First-principles data

(111) cleavage through a layer of substitutional Al on Cu sites in Cu (Fm-3m) (Al in the uncleaved crystal, Al areal density 6.03 nm⁻², i.e. 1 per 3 primitive 2D cells, uncharged cell, interlayer spacing 2.06 Å at the cut) was studied in DFT-r2SCAN (remark: estimated from the stress that remains), where its expansion normal to the sheet equals 0.05 Å. Within HISS, interstitial H in amorphous In-Sn oxide (In:Sn = 9:1) (153-atom sample no. 2) (remark: a learned potential made the glass; not checked against measurements) is found to have a transition level below conduction band (+1/-1, between each charge's most stable site, counting only the hydride at -1) of -0.91 eV and a transition level below conduction band (+1/-1, between each charge's most stable site) of -0.82 eV. Within HISS, Mg on Ga's site with added H near the interface of amorphous HfO2 on amorphous InGaZnO4 (3.1 Å into the amorphous InGaZnO4 from interface 1) (remark: one site in one model; a metastable level in HSE06; the glass itself may hold the carrier; involves a charge at which the stack's own anions bond to each other; its depth differs with its charge; the same calculation in HSE06 missed its lab check) is found to have a transition level above valence band of amorphous InGaZnO4 (+2/+1) of 3.41 eV. Within HSE06 on r2SCAN geometries, an O atom (bonded to 2 Ga and 1 Zn at 1.81 to 2.02 Å) in non-crystalline Ga-Zn oxide of metal composition Ga:Zn = 5:1 (quenched, defect-free, sample ID 8) (remark: such values missed their lab check; a learned potential made the glass) is found to have a quadrupole coupling C_Q of ¹⁷O of 5.61 MHz. The reaction O-GaCl2* + H2O → O-GaCl(OH)* + HCl (co-reactant's ligand exchange; following O-H* + GaCl3 → O-GaCl2* + HCl; the grafted Ga is bonded to one O and one OH of the surface) on hydroxylated rutile SnO2 (110) surface with terminal and bridging OH densities of 4.7 and 4.7 nm⁻² respectively (1.29 nm² slab cell) was studied in RPBE//r2SCAN+rVV10 (remark: r2SCAN+rVV10 missed its lab check on barriers; sensitive to the slab's thickness), where its activation barrier (from the adsorbed state) equals 0.96 eV, its transition-state energy (relative to the separated reactants) equals 0.64 eV, its reverse barrier (from the adsorbed products) equals 0.14 eV and its overall barrier (largest rise from any state to a later one, desorption included) equals 0.96 eV. gaseous BH(NEt2) (name: (diethylamido)hydridoboron) was studied in binary-encounter-Bethe (BEB) theory on G0W0 levels//ωB97X-D3(BJ) (remark: not checked against measurements), where its total electron-impact ionization cross section at 50 eV equals 15.5 Å², its total electron-impact ionization cross section at 70 eV equals 16.4 Å², its total electron-impact ionization cross section at 100 eV equals 15.8 Å², its total electron-impact ionization cross section at 200 eV equals 12.4 Å², its total electron-impact ionization cross section at 500 eV equals 7.24 Å² and its total electron-impact ionization cross section at 1000 eV equals 4.37 Å². Within ωB97M-V//ωB97X-D3(BJ), the reaction of WCl3F2 with HF to form WCl2F3 and HCl in the gas phase (remark: this method missed its lab check on transition metals' reaction enthalpies; strong spin-orbit coupling is left out) is found to have a reaction enthalpy at 298 K of -10.6 kJ/mol, a Gibbs energy of reaction at 100 °C and 1 bar of -14.4 kJ/mol, a Gibbs energy of reaction at 200 °C and 1 bar of -15.5 kJ/mol, a Gibbs energy of reaction at 300 °C and 1 bar of -16.6 kJ/mol and a Gibbs energy of reaction at 400 °C and 1 bar of -17.8 kJ/mol. Within optB86b-vdW on r2SCAN geometries, Rh diffusion by exchange with a vacancy in Ta2N (P-31m) (Ta-site substitutional–vacancy pair, vacancy also on the Ta site) (remark: not checked against measurements) is found to have a solute-vacancy binding energy (positive if they attract) of 0.42 eV. Substitutional Y solute on the B site at a coherent (111) twin boundary in BP (F-43m) (rotational twin, charge state 0) was studied in r2SCAN (VASP), where its shortest Y-P distance (on the site nearest the fault plane) equals 2.425 Å, its displacement of Y off its site (on the site nearest the fault plane) equals 0.91 Å, its shortest Y-P distance (far from the fault) equals 2.420 Å, its displacement of Y off its site (far from the fault) equals 0.85 Å and its relaxation volume (far from the fault) equals 22.8 Å³. The ligand transfer O* + CF4 → O-CF3* + F*, which hands F to a top Hf atom (originally bonded to 5 O) on bare a-HfO2 slab (lateral cell area of 1.19 nm²) was studied in r2SCAN+rVV10 (remark: one patch of a glass that a learned potential made), where its Bader charge of the reacting O atom at the transition state equals -1.29 e, its Bader charge of the reacting Hf atom at the transition state equals 2.74 e, its Bader charge of the reacting C atom at the transition state equals 2.55 e and its Bader charge of the reacting F atom at the transition state equals -0.67 e. Si–N bond cleavage in water of the SiRN model cluster Si(SiH3)3–NHSiH3 by HF (plus 3 explicit H2O, etchant conc. 1 M, proceeding associatively) was studied in r2SCAN-D4/SMD//B3LYP-D4 (remark: this method missed its lab check), where its Gibbs energy of the reactant complex relative to the separated reactants (25 °C) equals 25.0 kJ/mol, its Gibbs energy of the first transition state relative to the separated reactants (Si-F forms, 25 °C) equals 60.7 kJ/mol, its Gibbs energy of the intermediate relative to the separated reactants (adduct, 25 °C) equals 11.9 kJ/mol and its Gibbs energy of the product complex relative to the separated reactants (25 °C) equals -4.4 kJ/mol. Within rev-vdW-DF2, solid Cr(C5H4Me)2 (molecular crystal, space group P21/c, 4 formula units per primitive cell) is found to have a lowest optical phonon wavenumber at Γ of 26 cm-1. Within r2SCAN on HSE06 geometries, a P–vacancy defect pair (P_{Si}–V_{C}) in 3C-SiC (3C polytype, charge +2, spin 1/2, about C3v symmetry, nucleus: Si with 4 C at 1.87 to 1.91 Å, 3.03 Å from the atom with the most spin, mean of 3 alike) (remark: the isotropic part lacks core polarization) is found to have an isotropic ²⁹Si hyperfine coupling a of -21.0 MHz and an axial ²⁹Si hyperfine coupling b (A∥ = a + 2b) of -3.23 MHz. CH3CH2OH* decomposition to CH3CHOH* + H* over Rh(111) in the presence of coadsorbed ethylcyclopentadienyl (EtCp) at 1.9 nm⁻² (simulation cell of 1.57 nm² in the surface plane) was studied in rev-vdW-DF2, where its C-H distance in the transition state (breaking bond) equals 1.53 Å, its magnitude of the transition state's imaginary frequency (rigid slab) equals 850 cm-1, its net Bader charge on the adsorbate in the transition state equals -0.04 e and its zero-point correction to the forward barrier equals -0.18 eV. Within RPBE//rev-vdW-DF2, Zr(cyclo[CCHCHCHCH])CpCl2 adsorbed on Al-terminated D023-ZrAl3(110) (remark: the same calculation in rev-vdW-DF2 missed its lab check) is found to have a formation energy (against Zr(s), CH4(g), HCl(g) and H2(g)) of 8.88 eV. Within r2SCAN+rVV10, the band of the bend of CH bonded to two C and Hf (the 6th highest in wavenumber of 6 such; 6 modes per cell) at the reacting site before the step O-Hf(C5H5)2Cl* + H2O → O-Hf(C5H5)2(OH)* + HCl (earlier: HfCp2Cl2 binds at O-H and loses Cl as HCl) on OH-terminated α-cristobalite SiO2(101) with 4.9 single Si-OH groups per nm² (lateral cell size 1.6 nm²) (remark: such values missed their lab check in r2SCAN+rVV10) is found to have a harmonic wavenumber (intensity-weighted mean) of 839 cm-1 and a harmonic wavenumber with D in place of H of 645 cm-1.